First-principles data

K3GaF6 (potassium hexafluorogallate) (Fm-3m) by r2SCAN with independent particles and HSE06's gap => Abbe number 106.0, variation of the optical absorption onset with polarisation 0.00 eV, IPA optical dielectric constant 1.95, theoretical maximum solar cell efficiency for a film 500 nm thick 0.0 %, optical absorption coefficient α at 589 nm 0.00 per μm
ordered In0.75Al1.25O3 (Ia-3d) by r2SCAN with independent particles and HSE06's gap => Abbe number 43.4, variation of the optical absorption onset with polarisation 0.00 eV, IPA optical dielectric constant 3.40, theoretical maximum solar cell efficiency for a film 500 nm thick 0.0 %, optical absorption coefficient α at 589 nm 0.00 per μm
Sr3GeO5 (I4cm) by r2SCAN with independent particles and HSE06's gap => Abbe number 46.3, variation of the optical absorption onset with polarisation 0.14 eV, IPA optical dielectric constant 3.27, theoretical maximum solar cell efficiency for a film 500 nm thick 0.0 %, optical absorption coefficient α at 589 nm 0.00 per μm
CdGeO3 (cadmium metagermanate) (C2/c) by r2SCAN with independent particles and HSE06's gap => Abbe number 32.1, variation of the optical absorption onset with polarisation 0.43 eV, IPA optical dielectric constant 3.43, theoretical maximum solar cell efficiency for a film 500 nm thick 0.3 %, optical absorption coefficient α at 589 nm 0.00 per μm
Zr3O3N2 (Cmcm) by r2SCAN+rVV10 with independent particles and HSE06's gap => Abbe number 25.1, variation of the optical absorption onset with polarisation 0.53 eV, IPA optical dielectric constant 4.96, theoretical maximum solar cell efficiency for a film 500 nm thick 0.0 %, optical absorption coefficient α at 589 nm 0.00 per μm
orthorhombic lanthanum dititanate (Cmc2_1) by r2SCAN with independent particles and HSE06's gap => Abbe number 29.7, variation of the optical absorption onset with polarisation 0.12 eV, IPA optical dielectric constant 4.69, theoretical maximum solar cell efficiency for a film 500 nm thick 0.0 %, optical absorption coefficient α at 589 nm 0.00 per μm
Cd2GeO4 (cadmium orthogermanate) (R-3) by r2SCAN with independent particles and HSE06's gap => Abbe number 17.4, variation of the optical absorption onset with polarisation 0.03 eV, IPA optical dielectric constant 3.19, theoretical maximum solar cell efficiency for a film 500 nm thick 2.6 %, optical absorption coefficient α at 589 nm 0.00 per μm
chalcopyrite CuAlS2 (I-42d) by r2SCAN with independent particles and HSE06's gap => Abbe number 17.3, variation of the optical absorption onset with polarisation 0.18 eV, IPA optical dielectric constant 5.52